## monoclinic O₂Zr, H at an interstitial site complexed with H at an interstitial site, charge -1, spin 1/2, about C1 symmetry, nucleus: Zr with 7 O at 2.11 to 2.29 Å and 1 H at 2.40 Å, with the most spin
HSE06 results
remark: hardly checked against measurements for such a metal; this charge is never the stable one; much of the isotropic part may be the PAW potential's error; the isotropic part is numerically unsure by about 3 MHz; the orbital term is left out, and may be large; the isotropic part lacks core polarization
isotropic hyperfine parameter a for zirconium-91: 67.0 MHz